Within PBE0-D3(BJ), the gas-phase reaction SnMe3(SiH3) → SnMe3 + SiH3 is found to have a Sn-Si internuclear distance to the outgoing ligand in the undissociated reactant of 2.573 Å, a Σ(Wiberg-Mayer bond orders) to the leaving ligand of 0.94, a relaxed force constant of the dissociating bond of 133 N/m, a QTAIM charge of the leaving ligand in the reactant of -0.13 e and a non-ZPE-corrected dissociation energy to fragments in their unrelaxed geometries of 286 kJ mol⁻¹.
Within rev-vdW-DF2, atomic B on the ferromagnetic Co(0001) surface (2.1 B atoms/nm², most stable site) is found to have a largest host-lattice atomic displacement u_max of 0.07 Å and an elastic energy of the host crystal of 0.09 eV.
Within ωB97M-V/SMD//B3LYP-D4, the aqueous-phase reaction between H2O and SiH2(OH)(SnH3) forming SiH2(OH)2 and SnH4 (un-ionized molecules at 1 M in pure water, without explicit solvation) (remark: checked against only a few measurements) is found to have a Gibbs free energy of reaction at 25 °C of -97.1 kJ mol⁻¹ and a ΔrE (electronic) of -80.4 kJ mol⁻¹.
YIr2Si2 (space group I4/mmm) was studied in PBEsol (remark: not checked against measurements), where its spin-summed Fermi surface area equals 19.1 Å⁻², its mean Fermi velocity vF equals 6.48 ×10⁵ m/s and its g(EF), electronic density of states per atom at the Fermi level equals 0.405 states/(eV atom).
Within HSE06-D3(BJ)//r2SCAN+rVV10, the etch step (*Ge)(*GeH)(*Si)Si(OH) + H2O(g) → (*GeH)(*Si)Si(OH)2 + *GeH (H2O breaking the Si-Ge back bond) on Si0.5Ge0.5(100)-(2×1), with one H on each dimer atom (at the Si that starts bonded to O at 1.66, Si at 2.36, Ge at 2.40 and Ge at 2.47 Å, whose 2.40 Å bond breaks, 1.22 nm² cell) (remark: not checked against measurements; one random arrangement of the alloy) is found to have an adsorption energy E_ads before reaction (negative = exothermic) of -0.49 eV, a reaction energy ΔEr (product relative to isolated reactants) of -0.05 eV and a reaction energy ΔE at the best site identified (product minus isolated reactants) of -0.10 eV.
The reaction O(surface) + Cl2(g) → 2 Cl(surface) + 1/2 O2(g) on initially clean anatase TiO2(101) after substitution of 3.4 O atoms per nm², each by 2 Cl (1.16 nm² surface cell) was studied in HSE06//r2SCAN+rVV10 (remark: not checked against measurements), where its mean differential reaction energy over the range from zero to this coverage equals 0.08 eV.
Within r2SCAN + Boltzmann transport with a constant relaxation time, AuCu3-type ScGa3 (r2SCAN-optimized geometry) (remark: this method missed its lab check on Hall coefficients for a constant mean free path) is found to have a low-field ordinary Hall constant at 295 K (positive if hole-like) of -2.93 ×10⁻¹⁰ m³/C.
P substituting for Si at the C-core basal-plane 90° Shockley partial in SiC (carborundum) (space group P63mc) (4H polytype, Burgers vector 1/3⟨1-100⟩, line along ⟨11-20⟩, glide plane (0001), core structure: glide set, with the double-period reconstruction, one defect per 12.3 Å of line) was studied in HSE06 on r2SCAN geometries (remark: not checked against measurements), where its lowest-formation-energy charge state in the dislocation core, EF at midgap equals 1 e, its equilibrium charge state q in the bulk for EF = E_VBM + Eg/2 equals 1 e and its charge transition level ε(+1/-1) at the dislocation core, relative to the bulk VBM equals 2.63 eV.
the gas-phase dipolar dissociation e⁻ + Ti(GeH3)Cl3 → TiCl3⁻ + GeH3⁺ + e⁻ was studied in r2SCAN-D4//ωB97X-D3(BJ) (remark: not checked against measurements), where its thermodynamic threshold (T = 0 K) equals 8.06 eV.
Within LDA, Ruddlesden-Popper Ca3Sn2O7 (stress-free, space group Cmc21, the ideal Ruddlesden-Popper cell's axes a ≤ b, single domain at 0 K and fixed strain) (remark: not checked against measurements) is found to have a static relative permittivity along the a axis of 13.8, a static κ along the b axis of 13.8 and a static dielectric constant along c of 14.5.
Within PBE0-D3(BJ)/SMD//B3LYP-D4, the aqueous cleavage of the Si-H bond of Si(SiH3)3-H (a cluster model of silicon) by OH⁻ with N(CH3)4⁺ (with 3 extra water molecules treated explicitly, 1 mol L⁻¹ preassembled etchant, via an associative pathway) (remark: this method missed its lab check; the change with temperature is unreliable) is found to have a decadic logarithm of the Eyring–Polanyi rate per bond in s⁻¹ at 80 °C with the pre-formed etchant complex at 1 mol dm⁻³ of 0.6.
Within DD-PBE0, fluorine substituting for oxygen in amorphous InGaZnO4 (parent site O, CN = 4: Zn (1.91 Å), In (2.16, 2.16, 2.29 Å)) (remark: a learned potential made the glass; not checked against measurements; one site in one model; includes a lasting rearrangement of the glass) is found to have a (-/+) charge transition level below the CBM of -0.69 eV.
An O atom (bonded to 3 In and 1 Zn; 3.63 Å from the defect) at an O vacancy (charge +2; the missing O was bonded to 1 In and 3 Zn; nearest metals Zn at 2.2 Å, In at 2.3 Å, Zn at 2.5 Å, Zn at 2.5 Å and Zn at 3.4 Å) in amorphous indium gallium zinc oxide with an atomic ratio of In:Ga:Zn = 3:1:2 was studied in LAK on r2SCAN geometries (remark: such values missed their lab check; a learned potential made the glass), where its ¹⁷O QCC (C_Q) equals 1.32 MHz.
Diethyl disulfide adsorbed on amorphous Al2O3 surface with an OH density of 7.2 nm⁻² (1.11 nm² supercell, gas pressure 10 Pa) was studied in transition-state theory on rev-vdW-DF2//r2SCAN+rVV10 (remark: not checked against measurements; one patch of a glass that a learned potential made; the slab has a lower form), where its log10 θeq of the intact molecule at 250 °C, neglecting reactions equals -4.3.
polar orthorhombic (Pca21) ZrO2 with Ti on 6.25% of the cation sites ((111) film at +2% biaxial strain, one quasi-random Zr30Ti2O64 cell) was studied in r2SCAN (remark: not checked against measurements), where its unit-cell parameter a equals 5.352 Å, its lattice parameter b equals 5.087 Å and its lattice constant c equals 5.108 Å.
the CsCl-type RuSi(110) slab with one B-for-Si substitution 4.2 Å below its Ru/Si-terminated surface was studied in r2SCAN+rVV10 on rescaled rev-vdW-DF2 geometries (remark: the same calculation in rev-vdW-DF2 missed its lab check on pure metals), where its formation energy of substitutional B at the Si site relative to BH3(g) − 3/2 H2(g) and Si(s) equals 0.74 eV.